Relaxed structures from a DFT study of these cases:
- N on O's site with added H near the interface of amorphous Al2O3 on amorphous InGa3Zn2O8
- N on O's site near the interface of amorphous Al2O3 on amorphous InGa3Zn2O8

They can include metastable forms and reference structures, such as a clean host or a free molecule. Learned potentials proposed many of the starting structures, and made any amorphous part.

A periodic cell (Al52Ga30HIn10NO157Zn20, charge +2), relaxed in r2SCAN:
271
Lattice="11 0 0 0 11 0 0 0 25.3497" pbc="T T T"
Ga 8.399 3.791 0.16
O 7.874 9.337 0.262
O 0.321 9.862 0.28
In 2.579 3.889 0.411
Zn 7.553 0.301 0.656
Zn 3.643 0.648 0.693
O 5.724 7.158 0.845
Ga 9.623 9.05 0.898
Ga 5.606 5.206 0.989
O 8.965 5.351 1.106
Ga 3.434 7.299 1.057
O 5.849 3.173 1.234
O 3.741 5.44 1.188
In 10.975 6.137 1.178
O 1.522 7.67 1.212
O 9.124 2.671 1.473
Zn 0.072 2.843 1.623
O 0.476 0.953 1.73
O 3.054 2.293 1.698
O 3.352 10.086 1.776
Zn 1.51 9.647 1.879
O 9.05 10.492 2.128
O 6.356 0.368 2.193
O 0.801 4.477 2.334
O 9.89 7.729 2.301
Zn 8.311 6.35 2.649
Ga 6.087 2.095 2.66
O 3.941 7.779 2.84
O 6.035 5.449 2.873
Ga 10.389 0.319 3.071
Zn 8.871 3.513 3.104
O 7.322 7.888 3.26
Ga 5.64 7.242 3.352
In 7.337 9.933 3.377
Ga 2.85 1.989 3.466
Ga 3.88 9.844 3.509
O 0.437 9.777 3.584
O 4.697 2.513 3.937
Zn 4.761 4.544 3.932
Ga 10.734 8.04 3.925
O 7.369 2.476 3.967
O 1.042 6.756 4.004
Ga 1.278 4.86 4.07
O 8.993 5.115 4.07
O 2.891 0.342 4.171
O 10.037 1.737 4.228
O 5.494 9.778 4.382
Zn 2.895 7.158 4.51
O 1.752 2.939 4.572
O 3.13 5.175 4.758
O 8.579 10.589 4.954
Zn 1.632 10.301 5.14
Ga 8.336 1.413 5.17
O 5.141 7.217 5.225
O 3.069 8.959 5.153
Ga 5.504 2.421 5.646
O 9.991 7.954 5.594
Zn 10.938 2.739 5.672
O 6.022 4.233 5.682
O 0.515 4.677 5.822
In 8.071 4.655 5.816
Ga 4.848 8.946 6.027
O 6.737 1.22 6.291
O 8.929 2.744 6.451
In 2.447 3.959 6.536
Zn 5.07 5.827 6.488
Zn 10.726 6.318 6.511
In 8.895 9.389 6.638
O 0.448 10.355 6.612
O 4.059 2.584 6.803
O 4.597 10.576 7.022
O 6.841 9.053 7.115
O 9.056 5.689 7.293
O 0.981 2.486 7.431
H 7.441 6.343 7.526
O 1.235 7.117 7.457
Zn 1.435 0.592 7.733
Ga 0.717 8.818 7.683
Ga 6.364 10.816 7.658
O 3.642 5.254 7.78
N 6.487 6.121 7.842
O 4.172 8.162 7.95
O 8.493 0.064 8.133
In 8.067 2.153 8.312
O 9.989 8.875 8.441
Ga 4.383 1.978 8.489
Ga 3.784 9.922 8.626
O 6.702 4.883 8.682
Zn 2.734 6.944 8.729
O 6.13 1.464 8.795
O 1.908 9.657 8.783
O 3.106 0.787 8.908
In 6.038 7.926 9.038
Ga 0.255 2.792 9.14
Zn 8.879 5.217 9.142
Ga 4.865 4.905 9.174
O 9.475 3.316 9.388
O 5.587 9.99 9.499
O 0.094 0.923 9.598
O 4.332 3.283 9.814
O 1.496 3.976 9.827
Ga 9.485 10.922 9.786
Ga 9.479 7.982 9.973
O 4.666 6.451 10.112
O 7.745 7.456 10.086
Zn 1.789 0.067 10.322
O 10.037 6.273 10.278
O 8.205 1.102 10.544
Zn 6.296 0.453 10.636
O 1.934 7.024 10.601
Ga 2.859 3.319 10.948
O 9.815 9.529 11.012
In 0.668 5.455 11.221
O 2.965 9.809 11.204
O 2.292 1.675 11.498
In 9.127 2.609 11.734
Zn 7.802 6.346 11.773
Ga 4.371 6.392 11.939
Ga 2.132 8.346 11.899
O 10.918 3.6 12.043
O 5.23 1.084 12.093
O 8.113 4.473 12.089
O 3.424 4.688 12.082
O 6.041 6.953 12.442
Zn 3.643 0.108 12.496
O 10.234 1.028 12.819
Ga 1.017 1.424 12.86
Ga 9.832 9.149 12.896
O 3.413 7.545 13.02
O 8.481 7.879 12.97
O 0.587 8.355 13.002
O 0.64 5.673 13.307
Ga 6.134 1.885 13.452
O 1.958 10.952 13.492
O 7.985 2.122 13.606
Ga 6.734 8.278 13.591
O 5.947 3.704 13.653
Zn 4.066 4.113 13.795
Al 7.788 4.123 13.814
O 6.542 10.079 13.787
Al 0.141 4.076 13.858
O 1.357 2.766 13.994
Al 0.698 7.093 14.296
O 9.705 10.041 14.49
Ga 9.405 0.945 14.615
O 9.498 4.023 14.561
O 7.481 5.637 14.772
Al 3.732 7.538 14.885
O 4.191 5.729 14.989
O 5.492 1.382 15.148
O 5.766 7.637 15.115
O 3.425 9.335 15.123
Al 2.043 10.463 15.171
O 2.082 6.845 15.3
O 10.331 7.297 15.346
Al 6.459 10.863 15.342
O 3.287 3.445 15.517
Al 5.866 5.81 15.627
Al 8.768 6.509 15.73
Al 1.49 2.522 15.799
O 0.821 4.308 15.788
Al 2.515 5.157 15.847
O 8.05 0.401 15.923
O 10.548 1.923 15.851
O 2.318 0.968 16.027
Al 9.974 9.003 16.003
O 0.717 9.646 16.045
O 8.277 8.234 16.088
Al 4.793 2.723 16.195
Al 9.823 3.575 16.368
O 5.834 4.148 16.474
O 5.775 9.813 16.552
Al 6.628 8.226 16.764
Al 4.113 9.372 16.781
O 9.03 5.192 16.915
O 8.134 2.886 16.951
O 4.078 7.647 17.005
O 6.732 6.382 17.181
Al 7.358 4.439 17.367
Al 8.027 1.231 17.497
O 2.634 5.302 17.59
O 4.367 1.967 17.683
O 1.614 2.589 17.749
O 2.946 10.219 17.657
Al 1.202 9.632 17.78
Al 2.747 1.044 17.92
O 10.257 9.132 18.088
O 10.395 3.481 18.178
Al 2.923 6.97 18.155
O 1.474 7.967 18.248
O 6.605 0.63 18.343
Al 1.294 4.338 18.375
O 9.442 0.834 18.483
Al 0 1.821 18.543
O 6.94 8.543 18.485
O 0.978 0.23 18.576
O 0.22 5.729 18.603
Al 7.342 6.839 18.948
Al 9.556 5.058 18.953
Al 10.841 7.436 18.97
O 7.6 4.786 19.088
O 9.09 6.868 19.081
Al 5.207 1.568 19.226
Al 9.548 10.264 19.347
Al 6.468 10.072 19.399
O 4.812 9.354 19.645
O 3.465 0.947 19.685
O 3.555 6.794 19.771
O 6.046 2.914 20.139
O 2.025 4.232 20.065
O 6.056 6.443 20.107
O 0.578 1.908 20.247
O 8.057 10.096 20.236
Al 1.101 0.155 20.475
Al 6.242 4.701 20.535
O 5.789 0.46 20.63
Al 5.003 7.836 20.639
O 2.212 9.736 20.598
O 9.887 4.688 20.671
O 0.276 7.493 20.69
Al 3.887 10.48 20.681
Al 3.053 5.497 20.834
O 10.551 10.325 20.765
Al 1.447 3.016 21.241
O 4.48 4.617 21.425
Al 6.665 1.808 21.478
Al 0.149 5.81 21.54
Al 1.835 8.138 21.533
O 6.343 8.592 21.621
O 8.351 2.321 21.939
O 1.901 6.246 21.929
O 3.698 8.161 21.903
Al 7.718 9.56 21.896
O 7.287 4.865 22.037
Al 8.967 4.182 22.123
O 1.121 0.4 22.278
O 2.811 2.426 22.262
O 0.561 3.985 22.372
O 4.033 10.9 22.498
Al 10.741 10.158 22.583
Al 4.244 3.38 22.671
O 9.211 9.035 22.715
O 9.888 5.993 22.783
O 7.221 0.081 22.864
O 5.729 2.44 22.851
Al 2.603 0.797 23.048
O 0.937 8.818 23.043
Al 8.57 1.355 23.438
Al 6.677 5.742 23.461
O 5.112 6.384 23.543
Al 9.345 7.447 23.533
Al 4.306 7.897 23.508
Al 5.493 10.776 23.539
O 10.059 0.453 23.88
O 9.379 3.679 23.892
Al 0.141 3.93 24.038
O 7.686 7.087 24.052
O 5.478 9.119 24.183
O 4.145 3.466 24.436
O 2.216 0.499 24.707
O 2.993 7.997 24.686
O 7.61 1.915 24.841
Al 5.792 2.587 24.769
O 6.724 4.533 24.824
Al 1.167 8.365 24.779
O 5.23 0.842 24.928
O 0.653 2.562 25.041
O 1.012 5.128 24.986
O 10.367 7.674 24.978
Al 6.672 8.153 25.081
Al 0.5 0.713 25.202

A periodic cell (Al52Ga30HIn10NO157Zn20, charge +2), relaxed in r2SCAN:
271
Lattice="11 0 0 0 11 0 0 0 25.3497" pbc="T T T"
Ga 8.394 3.795 0.185
O 7.864 9.39 0.258
O 0.278 9.902 0.279
In 2.564 3.92 0.413
Zn 7.521 0.338 0.742
Zn 3.612 0.735 0.702
Ga 9.588 9.097 0.922
Ga 5.609 5.189 0.98
O 5.921 7.136 0.976
Ga 3.267 7.3 1.049
O 3.739 5.492 1.149
O 5.783 3.171 1.218
O 8.94 5.348 1.202
In 10.931 6.165 1.216
O 1.437 7.731 1.235
O 9.104 2.699 1.521
O 2.961 2.34 1.724
Zn 0.062 2.857 1.653
O 0.43 0.956 1.753
O 3.292 10.195 1.803
Zn 1.444 9.803 1.895
O 9.006 10.527 2.173
O 6.358 0.444 2.312
O 9.865 7.788 2.323
O 0.745 4.501 2.378
Ga 6.074 2.195 2.705
Zn 8.319 6.429 2.723
O 3.924 7.84 2.72
O 6.025 5.391 2.858
Ga 10.309 0.403 3.124
Zn 8.88 3.694 3.088
Ga 5.658 7.242 3.08
O 7.312 7.955 3.311
Ga 2.797 2.053 3.505
Ga 3.88 9.926 3.498
In 7.329 9.985 3.5
O 0.391 9.861 3.637
O 4.632 2.596 3.926
Ga 10.713 8.101 3.945
O 7.345 2.707 3.963
Zn 4.709 4.661 3.991
O 0.971 6.768 3.978
Ga 1.194 4.864 4.129
O 2.911 0.407 4.234
O 8.96 5.224 4.188
O 10.006 1.862 4.251
Zn 2.862 7.143 4.313
O 5.453 9.812 4.448
O 1.694 2.97 4.637
O 3.036 5.205 4.797
O 5.116 7.124 4.98
O 3.001 8.923 5.047
O 8.613 10.76 4.992
Zn 1.641 10.331 5.138
Ga 8.271 1.595 5.153
O 10.003 8.076 5.634
Ga 5.299 2.48 5.67
Zn 10.776 2.849 5.777
O 5.759 4.285 5.798
In 7.806 4.737 5.809
O 0.42 4.715 5.878
Ga 4.707 8.773 5.905
O 6.588 1.253 6.095
H 7.881 7.284 6.435
O 8.758 2.904 6.477
Zn 4.846 5.969 6.473
Zn 10.665 6.394 6.5
In 2.382 3.977 6.603
In 9.267 9.738 6.734
O 3.877 2.395 6.84
O 0.669 10.266 6.772
N 7.604 6.506 7.039
O 4.573 10.309 7.066
O 7.249 9.297 7.283
Ga 6.323 10.851 7.296
O 1.308 6.926 7.423
O 0.907 2.527 7.476
O 8.953 5.948 7.493
O 4.64 7.711 7.544
Zn 1.449 0.698 7.735
O 3.735 5.091 7.843
Ga 0.948 8.659 7.758
O 8.956 0.401 8.09
Ga 4.351 1.803 8.507
In 7.959 2.298 8.463
O 10.225 8.879 8.494
O 6.078 1.134 8.697
Zn 2.918 6.842 8.711
In 6.398 7.813 8.725
O 6.952 4.174 8.754
O 2.379 8.917 8.848
Ga 3.957 9.782 8.782
O 3.063 0.556 8.888
Ga 5.202 4.662 9.085
Ga 0.281 2.815 9.237
Zn 8.71 5.227 9.343
O 9.546 3.335 9.508
O 0.246 0.922 9.707
O 5.55 9.592 9.705
Ga 9.567 0.005 9.821
O 4.415 3.12 9.781
O 1.605 3.947 9.838
O 5.012 6.279 9.918
Ga 9.616 7.924 9.947
O 7.919 7.168 9.964
O 10.295 6.264 10.196
Zn 1.853 0.126 10.44
O 8.173 1.083 10.548
Zn 6.31 0.211 10.595
O 2.376 6.856 10.761
Ga 2.991 3.31 10.935
O 9.75 9.517 10.99
In 0.817 5.415 11.239
O 2.942 9.843 11.259
O 2.405 1.705 11.566
In 9.15 2.622 11.722
Ga 4.295 6.453 11.691
Zn 7.713 6.342 11.816
O 5.293 1.01 12.048
O 3.529 4.679 12.041
Ga 2.197 8.344 11.952
O 10.975 3.572 12.055
O 8.159 4.495 12.097
O 5.968 7.009 12.352
Zn 3.686 0.119 12.571
O 10.263 1.029 12.795
Ga 1.041 1.462 12.858
O 8.432 7.888 12.939
O 0.583 8.318 12.946
Ga 9.807 9.132 12.867
O 3.481 7.561 13.04
O 0.707 5.652 13.314
Ga 6.166 1.863 13.4
Ga 6.664 8.294 13.531
O 1.966 10.976 13.512
O 8.018 2.119 13.597
O 5.988 3.682 13.634
Al 7.81 4.117 13.814
Zn 4.133 4.184 13.779
O 6.532 10.091 13.776
Al 0.161 4.072 13.862
O 1.367 2.77 14.026
Al 0.72 7.087 14.282
O 9.716 10.035 14.458
Ga 9.425 0.948 14.597
O 9.518 4.034 14.563
O 7.488 5.642 14.76
Al 3.754 7.542 14.868
O 4.207 5.738 15.021
O 5.505 1.389 15.114
O 5.78 7.647 15.103
O 3.426 9.344 15.129
Al 2.046 10.476 15.184
O 2.096 6.858 15.301
O 10.335 7.302 15.305
Al 6.466 10.874 15.331
O 3.305 3.461 15.507
Al 5.883 5.822 15.633
Al 8.777 6.513 15.718
Al 1.512 2.533 15.816
O 0.83 4.314 15.819
O 8.065 0.397 15.913
O 10.554 1.922 15.856
Al 2.535 5.164 15.854
O 2.331 0.975 16.045
Al 9.98 9.006 15.973
O 8.299 8.236 16.096
O 0.713 9.659 16.051
Al 4.808 2.728 16.172
Al 9.845 3.584 16.371
O 5.856 4.15 16.466
O 5.781 9.828 16.546
Al 6.639 8.24 16.75
Al 4.119 9.38 16.778
O 9.039 5.201 16.913
O 8.152 2.89 16.951
O 4.102 7.66 17.022
O 6.742 6.395 17.178
Al 7.373 4.439 17.366
Al 8.047 1.233 17.485
O 2.644 5.315 17.601
O 4.385 1.973 17.669
O 2.955 10.22 17.668
O 1.625 2.596 17.763
Al 1.203 9.637 17.789
Al 2.76 1.05 17.924
O 10.27 9.135 18.111
O 10.401 3.487 18.189
Al 2.939 6.983 18.161
O 6.62 0.647 18.343
O 1.483 7.972 18.252
Al 1.3 4.349 18.377
O 9.448 0.832 18.492
O 6.946 8.562 18.475
O 0.991 0.237 18.588
Al 0.008 1.825 18.552
O 0.222 5.736 18.622
Al 7.345 6.856 18.939
Al 9.558 5.065 18.965
Al 10.845 7.448 18.975
O 7.6 4.794 19.089
O 9.091 6.874 19.091
Al 5.217 1.59 19.218
Al 6.475 10.093 19.381
Al 9.541 10.262 19.358
O 3.482 0.964 19.682
O 4.835 9.366 19.683
O 3.556 6.811 19.786
O 2.024 4.245 20.078
O 6.063 6.465 20.108
O 6.032 2.941 20.151
O 0.579 1.916 20.258
O 8.046 10.085 20.251
Al 1.101 0.163 20.484
Al 6.245 4.726 20.539
O 5.793 0.484 20.633
O 2.229 9.753 20.623
O 9.878 4.694 20.689
O 0.279 7.511 20.696
Al 5.003 7.846 20.666
Al 3.905 10.511 20.693
Al 3.046 5.515 20.846
O 10.548 10.338 20.772
Al 1.437 3.031 21.252
Al 6.647 1.835 21.488
O 4.481 4.657 21.459
Al 0.143 5.827 21.543
Al 1.832 8.151 21.549
O 6.327 8.569 21.697
O 1.891 6.257 21.942
O 3.696 8.14 21.938
Al 7.697 9.559 21.913
O 8.329 2.332 21.975
Al 8.956 4.198 22.145
O 7.276 4.89 22.052
O 1.115 0.411 22.289
O 2.809 2.432 22.261
O 0.558 3.997 22.394
O 4.035 10.906 22.522
Al 10.727 10.179 22.585
Al 4.232 3.395 22.678
O 9.202 9.056 22.721
O 9.893 6.021 22.789
O 7.196 0.071 22.892
O 5.717 2.455 22.867
Al 2.596 0.808 23.057
O 0.913 8.834 23.052
Al 8.528 1.331 23.456
Al 6.675 5.757 23.487
Al 9.342 7.47 23.535
Al 4.29 7.901 23.55
Al 5.481 10.761 23.583
O 5.113 6.401 23.687
O 10.044 0.476 23.877
O 9.364 3.741 23.92
Al 0.124 3.971 24.057
O 7.689 7.102 24.06
O 5.448 9.114 24.257
O 4.123 3.471 24.443
O 2.187 0.538 24.718
O 2.937 8.014 24.694
Al 5.78 2.588 24.775
O 6.731 4.531 24.834
Al 1.106 8.402 24.792
O 7.601 1.919 24.869
O 5.218 0.847 24.957
O 0.992 5.164 25.023
O 10.332 7.698 25
O 0.617 2.596 25.064
Al 6.693 8.16 25.111
Al 0.462 0.752 25.197

A periodic cell (Al52Ga30HIn10NO157Zn20, charge +2), relaxed in r2SCAN:
271
Lattice="11 0 0 0 11 0 0 0 25.3497" pbc="T T T"
Ga 8.37 3.89 0.228
O 7.86 9.386 0.254
O 0.316 9.925 0.313
In 2.543 3.916 0.395
Zn 7.453 0.314 0.64
Zn 3.632 0.668 0.678
O 5.599 7.208 0.726
Ga 5.571 5.255 0.939
Ga 9.602 9.129 0.919
Ga 3.488 7.345 1.029
O 8.951 5.468 1.145
O 5.805 3.199 1.208
O 3.707 5.453 1.217
In 10.973 6.217 1.197
O 1.548 7.729 1.234
O 2.997 2.304 1.647
O 8.982 2.838 1.644
Zn 10.929 2.921 1.669
O 0.395 1.042 1.789
O 3.335 10.102 1.76
Zn 1.482 9.702 1.913
O 6.275 0.369 2.187
O 9.021 10.569 2.152
O 0.745 4.534 2.335
O 9.872 7.816 2.312
Ga 6.035 2.108 2.623
Zn 8.312 6.396 2.742
O 6.04 5.509 2.785
O 3.984 7.804 2.837
O 7.291 7.986 3.123
Ga 10.309 0.432 3.154
Zn 8.665 3.693 3.289
Ga 2.787 2.017 3.415
Ga 5.669 7.26 3.405
In 7.333 10.012 3.406
Ga 3.92 9.891 3.478
O 0.405 9.875 3.614
Zn 4.668 4.57 3.717
O 4.607 2.559 3.838
Ga 10.669 8.155 3.936
O 7.224 2.499 3.994
O 0.902 6.79 4.001
O 2.918 0.378 4.144
Ga 1.223 4.881 4.064
O 9.951 1.866 4.325
O 8.711 5.253 4.343
Zn 2.739 7.247 4.298
O 5.498 9.801 4.394
O 1.743 3.004 4.538
O 3.094 5.297 4.672
O 8.564 10.712 4.972
O 3.096 8.941 5.102
Zn 1.687 10.324 5.108
Ga 8.24 1.543 5.247
O 5.393 7.21 5.285
Ga 5.432 2.53 5.543
O 5.753 4.363 5.514
O 9.985 8.091 5.625
Zn 10.629 2.943 5.833
O 0.445 4.724 5.804
Ga 4.875 8.909 6.003
O 6.604 1.29 6.235
In 7.7 5 6.173
Zn 4.543 5.819 6.204
O 8.7 2.949 6.538
In 2.336 3.855 6.48
Zn 10.669 6.384 6.451
O 0.6 10.419 6.641
In 8.909 9.506 6.668
O 3.997 2.542 6.765
O 6.855 9.122 7.048
O 4.574 10.522 7.033
O 0.895 2.52 7.434
O 9.071 5.983 7.468
O 1.131 7.147 7.484
Ga 6.373 10.878 7.498
Zn 1.55 0.695 7.655
O 3.379 5.28 7.662
Ga 0.804 8.89 7.679
O 4.239 8.014 7.757
O 8.514 0.202 8.027
N 6.43 5.263 8.075
Ga 4.371 1.908 8.438
H 8.334 7.03 8.392
In 7.947 2.316 8.484
O 10.129 9.124 8.541
Ga 3.873 9.803 8.629
O 6.066 1.285 8.803
Zn 2.629 6.968 8.751
O 3.075 0.723 8.871
Ga 4.772 4.909 8.884
In 6.003 7.717 8.858
O 2.083 9.391 8.88
O 7.241 4.377 9.018
Ga 0.353 2.706 9.23
Zn 9.068 5.098 9.19
O 8.017 7.559 9.218
O 9.628 3.232 9.516
O 0.189 0.836 9.609
O 5.527 9.714 9.596
O 4.328 3.304 9.661
Ga 9.531 10.893 9.653
O 1.537 3.967 9.874
O 4.557 6.411 9.992
Ga 9.66 8.022 9.981
Zn 1.837 10.953 10.304
O 8.217 1.031 10.5
Zn 6.295 0.257 10.595
O 9.849 6.3 10.577
O 1.783 7.003 10.611
Ga 2.964 3.31 10.918
O 9.762 9.533 11.046
In 0.637 5.384 11.271
O 2.961 9.766 11.291
O 2.364 1.67 11.473
In 9.176 2.492 11.744
Ga 4.522 6.331 11.845
Ga 2.176 8.264 11.925
Zn 8.111 6.202 12.007
O 5.277 1.014 12.054
O 10.964 3.52 12.098
O 3.555 4.651 12.063
O 8.19 4.335 12.165
O 6.23 6.949 12.208
Zn 3.663 0.101 12.505
O 10.294 0.965 12.842
Ga 1.068 1.443 12.826
Ga 9.904 9.164 12.907
O 3.542 7.457 12.954
O 8.557 7.862 12.956
O 0.639 8.331 13.052
O 0.589 5.642 13.344
Ga 6.169 1.806 13.421
Ga 6.777 8.243 13.512
O 1.986 10.976 13.505
O 8.021 2.023 13.633
O 5.995 3.624 13.682
Zn 4.112 4.066 13.793
O 6.608 10.038 13.752
Al 0.171 4.026 13.913
Al 7.834 3.995 13.874
O 1.402 2.736 14.022
Al 0.705 7.059 14.336
O 9.733 10.002 14.515
Ga 9.457 0.902 14.644
O 9.531 3.92 14.612
O 7.54 5.589 14.743
Al 3.787 7.487 14.827
O 4.242 5.679 14.986
O 5.804 7.583 15.025
O 5.526 1.32 15.129
O 3.434 9.281 15.089
Al 2.064 10.438 15.16
O 2.139 6.796 15.259
Al 6.512 10.814 15.316
O 10.355 7.256 15.406
O 3.336 3.406 15.521
Al 5.918 5.759 15.6
Al 1.541 2.486 15.818
O 0.869 4.278 15.803
Al 2.569 5.117 15.849
Al 8.776 6.481 15.775
O 8.086 0.348 15.941
O 10.595 1.871 15.901
O 2.362 0.93 16.042
Al 9.997 8.974 16.032
O 0.748 9.619 16.049
O 8.291 8.212 16.087
Al 4.842 2.67 16.181
Al 9.844 3.517 16.405
O 5.883 4.103 16.461
O 5.793 9.768 16.503
Al 6.636 8.194 16.746
Al 4.131 9.338 16.742
O 9.044 5.141 16.929
O 8.156 2.833 16.979
O 4.138 7.615 16.992
O 6.769 6.357 17.143
Al 7.381 4.386 17.384
Al 8.045 1.176 17.511
O 2.667 5.284 17.593
O 4.41 1.939 17.681
O 2.988 10.182 17.654
O 1.652 2.568 17.756
Al 1.243 9.611 17.781
Al 2.788 1.015 17.924
Al 2.968 6.954 18.146
O 10.283 9.11 18.087
O 10.423 3.456 18.195
O 1.507 7.941 18.233
O 6.616 0.584 18.347
Al 1.315 4.322 18.372
O 9.467 0.802 18.491
Al 0.029 1.791 18.53
O 6.939 8.517 18.471
O 1.012 0.209 18.574
O 0.235 5.712 18.59
Al 7.357 6.822 18.941
Al 9.575 5.047 18.955
Al 10.867 7.418 18.954
O 7.609 4.778 19.091
O 9.107 6.856 19.053
Al 5.235 1.542 19.235
Al 6.478 10.039 19.408
Al 9.566 10.235 19.352
O 3.494 0.928 19.683
O 4.82 9.342 19.653
O 3.57 6.785 19.774
O 6.073 2.9 20.14
O 2.006 4.234 20.079
O 6.067 6.435 20.097
O 0.588 1.9 20.24
O 8.072 10.067 20.231
Al 1.102 0.153 20.477
Al 6.246 4.693 20.537
O 5.817 0.448 20.647
Al 5.012 7.824 20.643
O 2.205 9.735 20.593
O 9.884 4.711 20.683
O 0.284 7.497 20.679
Al 3.884 10.459 20.689
Al 3.05 5.493 20.833
O 10.556 10.321 20.774
Al 1.414 3.023 21.255
O 4.482 4.603 21.398
Al 6.684 1.805 21.493
Al 0.145 5.83 21.546
Al 1.83 8.149 21.54
O 6.359 8.589 21.611
O 1.903 6.25 21.932
O 3.695 8.194 21.89
Al 7.721 9.572 21.901
O 8.363 2.346 21.973
O 7.292 4.879 22.038
Al 8.97 4.198 22.144
O 1.114 0.415 22.276
O 2.792 2.449 22.267
O 0.514 3.978 22.395
O 4.014 10.927 22.498
Al 10.739 10.186 22.597
Al 4.239 3.389 22.662
O 9.21 9.067 22.733
O 9.899 6.034 22.798
O 7.223 0.109 22.863
O 5.726 2.447 22.853
Al 2.585 0.825 23.052
O 0.933 8.841 23.051
Al 6.678 5.78 23.442
Al 8.566 1.379 23.473
O 5.101 6.398 23.452
Al 4.304 7.917 23.494
Al 5.484 10.812 23.517
Al 9.35 7.482 23.556
O 10.06 0.487 23.899
O 9.338 3.759 23.948
Al 0.101 3.99 24.067
O 7.679 7.124 24.058
O 5.476 9.155 24.146
O 4.134 3.502 24.425
O 2.181 0.569 24.714
O 2.986 8.023 24.667
Al 5.783 2.614 24.767
O 6.711 4.591 24.828
Al 1.169 8.414 24.797
O 5.23 0.86 24.924
O 7.609 1.946 24.872
O 0.995 5.187 24.991
O 10.367 7.738 24.999
O 0.579 2.625 25.095
Al 6.66 8.204 25.068
Al 0.472 0.778 25.247
